Calculated properties

With r²SCAN, we obtain for Ag3CuF8 in R-3m a formation energy of -1.47 eV per atom.
Calculations on Cs6NbF12 (cesium niobium fluoride) in R-3 with r²SCAN yield a magnetisation of 0.021 T and a spin polarisation at Fermi level of -100 %.
With r²SCAN, we obtain for intermetallic Ba2Ag3Ga in Imm2 an electrons per atom (filled shells, Ba 5p) of 6.0, a band centre from the Fermi level (filled shells, Ba 5p) of -14.02 eV, an electrons per atom (filled shells, Ag 4d) of 9.9, a band centre from the Fermi level (filled shells, Ag 4d) of -4.91 eV, an electrons per atom (filled shells, Ga 4s) of 1.6 and a band centre from the Fermi level (filled shells, Ga 4s) of -5.97 eV.
With r²SCAN, we obtain for Ru5Al6Ge in Immm an electrons per atom (filled shells, Ge 4p) of 2.7 and a band centre from the Fermi level (filled shells, Ge 4p) of -4.95 eV.
Calculations on CaCo2O4 (calcium cobalt oxide) in I41/a with r²SCAN+U yield a net magnetic moment of 0.00 μB per atom.
With r²SCAN+rVV10, we obtain for C4HN7O3 in P21/c an electrons per atom (filled shells, N 2p) of 2.9 and a band centre from the valence band top (filled shells, N 2p) of -4.86 eV.
With HSE06, we obtain for KAuC2 (potassium gold carbide) in P4/mmm a calculated least direct gap of 2.95 eV, a calculated band gap with spin-orbit coupling of 2.55 eV and a calculated least direct gap with spin-orbit coupling of 2.81 eV.
With r²SCAN+rVV10, we obtain for C20H24N2O10 in P-1 a field gradient Vzz (N) of -2.88 ×10²¹ V/m², a field gradient's asymmetry (N) of 0.76, a quadrupole coupling size (N) of 1.42 MHz and a highest NQR line (N) of 1.34 MHz.
Calculations on La2IrPd3As4 (lanthanum iridium palladium arsenide) in P-4m2 with r²SCAN yield an electrons per atom (filled shells, La 5d) of 2.1, a band centre from the Fermi level (filled shells, La 5d) of -2.89 eV, an electrons per atom (filled shells, La 4f) of 0.2, a band centre from the Fermi level (filled shells, La 4f) of -2.01 eV, an electrons per atom (filled shells, Ir 5d) of 8.0 and a band centre from the Fermi level (filled shells, Ir 5d) of -2.73 eV.
Calculations on MnPt4Cu3 in I4/mmm with r²SCAN + spin-orbit coupling yield a magnetic anisotropy constant of 0.62 MJ/m³ and a magnetic anisotropy energy of 0.42 meV per magnetic atom.
Calculations on C18H24CuN2O16S2 in P-1 with r²SCAN+rVV10 shifted to the HSE06 gap yield a refractive index at 589 nm (at 47° from b) of 1.53, a refractive index at 589 nm (at 35° from c) of 1.71 and a refractive index at 589 nm (at 44° from b) of 1.74.
With r²SCAN, we obtain for Sc2Mg in Cmcm a mean Bader charge (Sc) of 0.34 e and a mean Bader charge (Mg) of -0.67 e.
With r²SCAN+rVV10 shifted to the HSE06 gap, we obtain for AsPS3 in Ima2 a refractive index at 589 nm (along a) of 2.68, a refractive index at 589 nm (along b) of 2.42 and a refractive index at 589 nm (along c) of 2.53.
Calculations on intermetallic Y3Mg3Ag2Ga in P-62m with r²SCAN yield a colour CIELAB (L*) of 83, a colour CIELAB (a*) of 0.00, a colour CIELAB (b*) of 1 and a colour CIELAB (C*) of 1.
Calculations on La3AgSi2 (lanthanum silver silicide) in Pnma with r²SCAN yield a states at the Fermi level per eV per atom of its element (La 5d) of 0.54, a states at the Fermi level per eV per atom of its element (La 4f) of 0.051, a states at the Fermi level per eV per atom of its element (Ag 4d) of 0.037 and a states at the Fermi level per eV per atom of its element (Si 3p) of 0.13.
Calculations on MnSn5Se6 (manganese tin selenide) in C2/m with r²SCAN+rVV10 yield a distance to the next valence band of its spin of 0.06 eV.
Calculations on Zr2AlSi (zirconium aluminum silicide) in Pmmn with r²SCAN yield an interband ε2 (0.5 eV) of 36, an interband ε2 (0.75 eV) of 22, an interband ε2 (1 eV) of 22, an interband ε2 (1.25 eV) of 21, an interband ε2 (1.5 eV) of 20 and an interband ε2 (2 eV) of 18.
Calculations on RbKCuAs in P21/m with HSE06 yield a calculated least direct gap of 1.86 eV and a calculated band gap with spin-orbit coupling of 1.86 eV.
Calculations on intermetallic MgZr2Sn in P4/mmm with r²SCAN yield a resistivity times mean free path along worst axis of 13.1 ×10⁻¹⁶ Ω m².
Calculations on SrV2(P2O7)2 in P-1 with r²SCAN+U shifted to the HSE06 gap yield a refractive index at 589 nm (at 37° from b) of 1.67, a refractive index at 589 nm (at 57° from c) of 1.71 and a refractive index at 589 nm (at 40° from a) of 1.74.
Calculations on intermetallic Cu4Zn in I4/m with r²SCAN yield a calculated band gap of 0.00 eV.
With r²SCAN shifted to the HSE06 gap, we obtain for CaCu3O(PO4)3 in P21/m a refractive index at long wavelengths of 2.73, an electronic permittivity of 7.47, a refractive index at 589 nm of 2.58, a birefringence at long wavelengths of 0.769, a birefringence at 589 nm of 2.031 and an onset of direct absorption at 1 per μm of 1.05 eV.
With r²SCAN+rVV10, we obtain for C20H20CdN2O8 in P-1 a mean Bader charge (N) of -1.33 e, a mean Bader charge (H) of 0.19 e, a mean Bader charge (Cd) of 1.37 e, a mean Bader charge (C) of 0.37 e and a mean Bader charge (O) of -1.24 e.
Calculations on Sr3ZrSi2O9 in P21/c with r²SCAN yield a mean Bader charge (Sr) of 1.65 e, a mean Bader charge (Zr) of 2.68 e, a mean Bader charge (Si) of 3.31 e and a mean Bader charge (O) of -1.58 e.
Calculations on Zr6Ti4Al3Sb3 in P-62m with r²SCAN yield an electrons per atom (filled shells, Zr 4d) of 3.2, a band centre from the Fermi level (filled shells, Zr 4d) of -1.74 eV, an electrons per atom (filled shells, Ti 3d) of 3.0, a band centre from the Fermi level (filled shells, Ti 3d) of -1.41 eV, an electrons per atom (filled shells, Al 3p) of 2.5 and a band centre from the Fermi level (filled shells, Al 3p) of -2.13 eV.
Calculations on SrLaPd5Ge2 (strontium lanthanum palladium germanide) in P4/mmm with r²SCAN (remark: metallic, and in good metals electrons carry most of the heat) yield a bulk over shear modulus of 4.10, a longitudinal sound speed of 3.79 km/s, a transverse sound speed of 1.63 km/s, a mean sound speed of 1.84 km/s, a Debye temperature of 204 K and a minimum lattice thermal conductivity of 0.54 W/(m K).
Calculations on ordered Hf0.25Zr0.75 in Pmm2 with r²SCAN yield a states at the Fermi level per eV per atom of its element (Hf 5d) of 0.54 and a states at the Fermi level per eV per atom of its element (Zr 4d) of 0.66.
With r²SCAN, we obtain for intermetallic La4Au3Zn in Pmm2 a magnetisation of 0.016 T and a spin polarisation at Fermi level of 14 %.
With r²SCAN+U shifted to the HSE06 gap, we obtain for Na4CoO4 (sodium cobalt oxide) in P-1 a refractive index at long wavelengths of 1.79, an electronic permittivity of 3.21, a refractive index at 589 nm of 1.88, a birefringence at long wavelengths of 0.048, a birefringence at 589 nm of 0.055 and a Abbe number of 10.
With r²SCAN, we obtain for intermetallic Lu5Sn3 in P63/mcm a calculated band gap with spin-orbit coupling of 0.00 eV.
Calculations on intermetallic LaPdCuAl in R3m with r²SCAN yield a colour CIELAB (L*) of 76, a colour CIELAB (a*) of 6, a colour CIELAB (b*) of 6 and a colour CIELAB (C*) of 9.
Calculations on La3Al2O7 in I4/mmm with r²SCAN yield a bulk modulus of 189 GPa.